According to r2SCAN meta-GGA, SrLaMgRuO6 in P21/m has a formation energy of -2.69 eV/atom.